Formula, Case, Functional, Remark, Result
the aqueous oxidation of the Si-Si bond of SiH(SiH3)(OH)-SiH3 (a cluster model of silicon) by H2SO5, "3 further explicit waters, etchant at 1 mol/L, its parts already together, multistep oxidation", ωB97M-V/C-PCM//B3LYP-D4, "this method missed its lab check; the change with temperature is unreliable; probably too high, as this functional overestimates saddles with a long O-O bond", log10 of the pseudo-first-order Eyring rate constant per bond in s⁻¹ at 80 °C and 1 mol/L preassociated etchant -3.4; log10 of the pseudo-first-order Eyring rate constant per bond in s⁻¹ at 130 °C and 1 mol/L preassociated etchant -2.4
Si–Ge bond cleavage in Si(GeH3)3-GeH3 (a cluster model of SiGe) by NH2O⁻ in aqueous solution, "microsolvated by 3 extra waters, 1 mol/L etchant, associative route", ωB97M-V/C-PCM//B3LYP-D4, this method missed its lab check; the change with temperature is unreliable; ωB97M-V's barriers for Ge and SiGe are far above those from measured etch rates, log10 of the per-bond transition state theory rate in s⁻¹ at 80 °C in 1 M etchant 2.5
"aqueous cleavage of the Sn-O bond of Sn(OH)3-OIn(OH)2(H2O) (a cluster model of an oxide of In, Ga, Zn or Sn, such as IGZO or ITO) by H2O2 (keeping its O-O bond)", "explicit solvation by 3 further H2O, 1 mol dm⁻³ etchant, mechanism in which the metal first coordinates the new ligand", LC-ωPBE-D3(BJ)/SMD//B3LYP-D4, "this method missed its lab check; the change with temperature is unreliable; the metal has fewer neighbors than in many solids, so may react far more easily than its film; the metal may hold too few waters; ωB97M-V's barriers on metals are below measured ones; forms with a further bridge, which can be much lower, were left out", log10 of the per-bond transition state theory rate in s⁻¹ at 80 °C in 1 M etchant 5.3
"aqueous oxidation of the Ge-Si bond of Ge(OH)-Si at a corner of a ten-atom cage cut from silicon and capped with H, as on a (111) face, with Si elsewhere (a cluster model of SiGe) by H2O2", "3 additional explicit water molecules, 1 M etchant, stepwise oxidation", LC-ωPBE-D3(BJ)/SMD//B3LYP-D4, this method missed its lab check; the change with temperature is unreliable; ωB97M-V's barriers for Ge and SiGe are far above those from measured etch rates, log10 of the per-bond transition state theory rate in s⁻¹ at 80 °C in 1 M etchant -6.6
Ge–Si bond cleavage in GeH(OH)2-SiH3 (a cluster model of SiGe) by NH2O⁻ in aqueous solution, "microsolvated by 3 extra waters, 1 mol/L etchant, associative route", PBE0-D3(BJ)/SMD//B3LYP-D4, this method missed its lab check; the change with temperature is unreliable; ωB97M-V's barriers for Ge and SiGe are far above those from measured etch rates, log10 of the per-bond transition state theory rate in s⁻¹ at 80 °C in 1 M etchant -1.6
the aqueous cleavage of the Si-N bond of Si(NH2)2(OH)-NHSiH3 (a cluster model of silicon nitride) by F⁻, "1 further explicit water, etchant at 1 mol/L, associative path", LC-ωPBE-D3(BJ)/SMD//B3LYP-D4, this method missed its lab check; the change with temperature is unreliable; with so few waters the barrier may be far off; ωB97M-V's Si-N barriers are far below those from measured etch rates, log10 of the per-bond transition state theory rate in s⁻¹ at 80 °C in 1 M etchant 3.7
"aqueous cleavage of the Si-Ge bond of Si(OH)-Ge at a corner of a ten-atom cage cut from silicon and capped with H, as on a (111) face, with Si elsewhere (a cluster model of SiGe) by F⁻", "microsolvated by 3 extra waters, 1 mol/L etchant, associative route", r²SCAN-D4/SMD//B3LYP-D4, this method missed its lab check; the change with temperature is unreliable; ωB97M-V's barriers for Ge and SiGe are far above those from measured etch rates, log10 of the per-bond transition state theory rate in s⁻¹ at 80 °C in 1 M etchant 5.2
aqueous-phase In–N bond scission by HF + H3O⁺ in the InN model cluster In(OH)F(H2O)-NHIn(OH)2(H2O), "3 extra explicit H2O, [preassociated etchant] = 1 M, via initial coordination of the entering group to the metal", r²SCAN-D4/SMD//B3LYP-D4, "this method missed its lab check; the change with temperature is unreliable; the metal has fewer neighbors than in many solids, so may react far more easily than its film; the metal may hold too few waters; ωB97M-V's barriers on metals are below measured ones; forms with a further bridge, which can be much lower, were left out", log10 of the pseudo-first-order Eyring rate constant per bond in s⁻¹ at 80 °C and 1 mol/L preassociated etchant 2.2
Si–Ge bond cleavage in Si(GeH3)(OH)2-GeH3 (a cluster model of SiGe) by OH⁻ in aqueous solution, "1 additional explicit water molecule(s), etchant 1 mol/L, associative pathway", r²SCAN-D4/SMD//B3LYP-D4, this method missed its lab check; the change with temperature is unreliable; with so few waters the barrier may be far off; ωB97M-V's barriers for Ge and SiGe are far above those from measured etch rates, log10 of the per-bond transition state theory rate in s⁻¹ at 80 °C in 1 M etchant 4.6
"H2O2/NH3 oxidation of the Ge-Ge bond in GeH(GeH3)(OH)-GeH3, a cluster model of germanium, in water", "3 additional explicit water molecules, 1 M preassociated etchant, single-step oxidation", PBE0-D3(BJ)/SMD//B3LYP-D4, this method missed its lab check; the change with temperature is unreliable; ωB97M-V's barriers for Ge and SiGe are far above those from measured etch rates, log10 of the pseudo-first-order Eyring rate constant per bond in s⁻¹ at 80 °C and 1 mol/L preassociated etchant -3.4
B–N bond cleavage in B(NH2)(OH)–NHB(NH2)2 (cluster model of BN) by aqueous H3PO4, "microsolvated by 3 extra waters, 1 mol/L etchant, associative route", LC-ωPBE-D3(BJ)/SMD//B3LYP-D4, "this method missed its lab check; the change with temperature is unreliable; probably overstates the barrier, as another protonated group would leave first", log10 of the per-bond transition state theory rate in s⁻¹ at 80 °C in 1 M etchant 4.8; log10 of the per-bond transition state theory rate in s⁻¹ at 160 °C in 1 M etchant 6.3
silicon nitride wet-etch step in which two HF molecules cleave the Si-N bond of the model cluster Si(OH)3-NHSi(OH)3 in water, "associative mechanism, 3 additional explicit waters, preformed etchant complex at 1 mol/L", LC-ωPBE-D3(BJ)/SMD//B3LYP-D4, this method missed its lab check; the change with temperature is unreliable; ωB97M-V's Si-N barriers are far below those from measured etch rates, log10 of the pseudo-first-order Eyring rate constant per bond in s⁻¹ at 80 °C and 1 mol/L preassociated etchant 5.5
aqueous GeF3-H + F⁻ reaction (Ge–H scission), "microsolvated by 3 extra waters, 1 mol/L etchant, associative route", DLPNO-CCSD(T)/CBS//B3LYP-D4 plus ωB97M-V/SMD solvation, this method missed its lab check; the change with temperature is unreliable; ωB97M-V's barriers for Ge and SiGe are far above those from measured etch rates, log10 of the per-bond transition state theory rate in s⁻¹ at 80 °C in 1 M etchant -4.3